Formula; Space group; Case; Method; Remark; Result
triclinic ordered In₀.₇₅Ga₀.₂₅P₀.₂₅As₀.₇₅; P1; neutral V_As center (next to 4 In), 32-atom cell; HSE; -; "computed largest Eg near the Fermi energy 0.959 eV; computed E_LUMO − E_HOMO 0.000 eV"
monoclinic PtRh₂YB; P2/m; La_Y center, 1 in 6; optB88-vdW; doubtful: it includes the strain energy of another functional's geometry; ΔE_sub 0.5 eV